Calculated properties

Q: What does DFT (r2SCAN) give for LiNi<sub>4</sub>Zn<sub>8</sub> [I4/mmm]?
A: The direction-averaged CLTE at 300 K (full QHA with r2SCAN) is 15.5 ppm/°C and the fraction of the positive contribution to thermal expansion canceled by modes with negative Grüneisen parameters at 300 K (r2SCAN) is 1 %.

Q: What does DFT (r2SCAN) give for BaTi2O5 [C2]?
A: The direction-averaged CLTE at 300 K (full QHA with r2SCAN) is 10.7 ppm/°C and the fraction of the positive contribution to thermal expansion canceled by modes with negative Grüneisen parameters at 300 K (r2SCAN) is 1 %.

Q: What does DFT (r2SCAN) give for MgRh<sub>2</sub>P [Cmcm]?
A: The direction-averaged CLTE at 300 K (full QHA with r2SCAN) is 14.7 ppm/°C, the fraction of the positive contribution to thermal expansion canceled by modes with negative Grüneisen parameters at 300 K (r2SCAN) is 0.00 % and the adiabatic temperature rise per unit pressure at 300 K from r2SCAN is 4.41 K/GPa.

Task: estimate the DFT (r2SCAN) result for chalcopyrite magnesium silicon arsenide.
Answer: direction-averaged CLTE at 300 K (full QHA with r2SCAN) 5.1 ppm/°C, fraction of the positive contribution to thermal expansion canceled by modes with negative Grüneisen parameters at 300 K (r2SCAN) 21 %, min. directional CLTE (r2SCAN, 300 K) -2.8 ppm/°C, maximum coefficient of linear thermal expansion in any direction at 300 K (r2SCAN) 8.9 ppm/°C and r2SCAN linear CTE along the least expanding axis at 300 K -2.8 ppm/°C

Q: What does r²SCAN+rVV10 give for Sc<sub>3</sub>SbTe<sub>2</sub> [R-3m]?
A: The direction-averaged CLTE at 300 K (full QHA with r2SCAN) is 12.4 ppm/°C and the fraction of the positive contribution to thermal expansion canceled by modes with negative Grüneisen parameters at 300 K (r2SCAN) is 0.00 %.

Q: What does r²SCAN+rVV10 give for wurtzite MgTe [P63mc]?
A: The direction-averaged CLTE at 300 K (full QHA with r2SCAN) is 5.3 ppm/°C, the fraction of the positive contribution to thermal expansion canceled by modes with negative Grüneisen parameters at 300 K (r2SCAN) is 45 % and the isentropic pressure derivative of temperature (∂T/∂p)_S at 300 K (vdW-corrected r2SCAN) is 3.98 K/GPa.

Q: What does r²SCAN+rVV10 give for NiAs-type titanium monoantimonide?
A: The direction-averaged CLTE at 300 K (full QHA with r2SCAN) is 8.8 ppm/°C and the fraction of the positive contribution to thermal expansion canceled by modes with negative Grüneisen parameters at 300 K (r2SCAN) is 5 %.

Task: estimate the DFT (r2SCAN) result for Zn<sub>2</sub>CoTa<sub>2</sub>O<sub>8</sub> [C2/c].
Answer: direction-averaged CLTE at 300 K (full QHA with r2SCAN) 2.0 ppm/°C, fraction of the positive contribution to thermal expansion canceled by modes with negative Grüneisen parameters at 300 K (r2SCAN) 42 % and r2SCAN thermoelastic relaxation strength Δ at 300 K 0.526 parts per thousand

Q: What does r²SCAN+rVV10 give for La<sub>3</sub>AlO [Pm-3m]?
A: The direction-averaged CLTE at 300 K (full QHA with r2SCAN) is 9.9 ppm/°C and the dispersion-corrected r²SCAN fraction of the positive part of CTE(300 K) compensated by modes with γ<sub>i</sub> < 0 is 0.00 %.

Task: estimate the DFT (r2SCAN) result for GaCr<sub>4</sub>Te<sub>8</sub> [F-43m].
Answer: direction-averaged CLTE at 300 K (full QHA with r2SCAN) 13.0 ppm/°C and fraction of the positive contribution to thermal expansion canceled by modes with negative Grüneisen parameters at 300 K (r2SCAN) 0.00 %

Task: estimate the DFT (r2SCAN) result for La<sub>2</sub>Al<sub>2</sub>Pb<sub>3</sub> [C2/m].
Answer: direction-averaged CLTE at 300 K (full QHA with r2SCAN) 17.1 ppm/°C and fraction of the positive contribution to thermal expansion canceled by modes with negative Grüneisen parameters at 300 K (r2SCAN) 0.00 %

Task: estimate the r²SCAN+rVV10 result for zinc-blende ZnS [F-43m].
Answer: direction-averaged CLTE at 300 K (full QHA with r2SCAN) 6.7 ppm/°C, fraction of the positive contribution to thermal expansion canceled by modes with negative Grüneisen parameters at 300 K (r2SCAN) 12 % and isentropic pressure derivative of temperature (∂T/∂p)_S at 300 K (vdW-corrected r2SCAN) 3.07 K/GPa
Experimentally, ZnS (F-43m) has a linear thermal expansion coefficient of 6.8 10⁻⁶/K (cubic, 300 K).

Task: estimate the DFT (r2SCAN) result for Hf<sub>4</sub>ZnC<sub>2</sub>N [R-3m].
Answer: direction-averaged CLTE at 300 K (full QHA with r2SCAN) 7.8 ppm/°C and fraction of the positive contribution to thermal expansion canceled by modes with negative Grüneisen parameters at 300 K (r2SCAN) 0.00 %

Q: What does DFT (r2SCAN) give for CrGeO<sub>4</sub> [Cmmm]?
A: The direction-averaged CLTE at 300 K (full QHA with r2SCAN) is 5.6 ppm/°C, the fraction of the positive contribution to thermal expansion canceled by modes with negative Grüneisen parameters at 300 K (r2SCAN) is 1 % and the thermal pressure slope ΔP<sub>th</sub>/ΔT from 300 to 1000 K (r2SCAN) is 4.80 MPa/K.

Q: What does DFT (r2SCAN) give for ErSiO [R-3m]?
A: The direction-averaged CLTE at 300 K (full QHA with r2SCAN) is 7.6 ppm/°C, the fraction of the positive contribution to thermal expansion canceled by modes with negative Grüneisen parameters at 300 K (r2SCAN) is 0.00 %, the min. directional CLTE (r2SCAN, 300 K) is 6.0 ppm/°C and the maximum coefficient of linear thermal expansion in any direction at 300 K (r2SCAN) is 10.3 ppm/°C.

Task: estimate the r²SCAN+rVV10 result for Dy3SnSe2 [Immm].
Answer: direction-averaged CLTE at 300 K (full QHA with r2SCAN) 11.6 ppm/°C, fraction of the positive contribution to thermal expansion canceled by modes with negative Grüneisen parameters at 300 K (r2SCAN) 0.00 % and Eα² at 300 K (Young's modulus E, mean linear CTE α from dispersion-corrected r2SCAN) 14.0 J/(m³ K²)

Task: estimate the DFT (r2SCAN) result for LaGaOSe<sub>2</sub> [Pca2<sub>1</sub>].
Answer: direction-averaged CLTE at 300 K (full QHA with r2SCAN) 10.8 ppm/°C and fraction of the positive contribution to thermal expansion canceled by modes with negative Grüneisen parameters at 300 K (r2SCAN) 0.00 %

Q: What does DFT (r2SCAN) give for V<sub>3</sub>Co [Pm-3n]?
A: The direction-averaged CLTE at 300 K (full QHA with r2SCAN) is 6.9 ppm/°C and the fraction of the positive contribution to thermal expansion canceled by modes with negative Grüneisen parameters at 300 K (r2SCAN) is 0.00 %.

Q: What does r²SCAN+rVV10 give for alpha-bismuth oxide [P2<sub>1</sub>/c]?
A: The direction-averaged CLTE at 300 K (full QHA with r2SCAN) is 10.4 ppm/°C and the fraction of the positive contribution to thermal expansion canceled by modes with negative Grüneisen parameters at 300 K (r2SCAN) is 1 %.
In the lab, it shows a linear thermal expansion coefficient of 14 10⁻⁶/K (α, 298 to 1003 K).

Task: estimate the r²SCAN+rVV10 result for CuSb [P6<sub>3</sub>/mmc].
Answer: direction-averaged CLTE at 300 K (full QHA with r2SCAN) 17.6 ppm/°C and dispersion-corrected r²SCAN fraction of the positive part of CTE(300 K) compensated by modes with γ<sub>i</sub> < 0 0.00 %

Q: What does r²SCAN+rVV10 give for AgSnSe2 [R-3m]?
A: The direction-averaged CLTE at 300 K (full QHA with r2SCAN) is 21.7 ppm/°C, the fraction of the positive contribution to thermal expansion canceled by modes with negative Grüneisen parameters at 300 K (r2SCAN) is 0.00 % and the Eα² at 300 K (Young's modulus E, mean linear CTE α from dispersion-corrected r2SCAN) is 27.5 J/(m³ K²).

Task: estimate the DFT (r2SCAN) result for strontium lutetium oxide [Pnma].
Answer: direction-averaged CLTE at 300 K (full QHA with r2SCAN) 9.8 ppm/°C and fraction of the positive contribution to thermal expansion canceled by modes with negative Grüneisen parameters at 300 K (r2SCAN) 0.00 %

Task: estimate the DFT (r2SCAN) result for delta-NiIn [Pm-3m].
Answer: direction-averaged CLTE at 300 K (full QHA with r2SCAN) 20.7 ppm/°C, fraction of the positive contribution to thermal expansion canceled by modes with negative Grüneisen parameters at 300 K (r2SCAN) 0.00 % and thermal stress coefficient on Si (CTE from r2SCAN) 2.91 MPa/K

Q: What does r²SCAN+rVV10 give for alpha-SnO [P4/nmm]?
A: The direction-averaged CLTE at 300 K (full QHA with r2SCAN) is 20.6 ppm/°C, the fraction of the positive contribution to thermal expansion canceled by modes with negative Grüneisen parameters at 300 K (r2SCAN) is 0.00 % and the Eα² at 300 K (Young's modulus E, mean linear CTE α from dispersion-corrected r2SCAN) is 21.7 J/(m³ K²).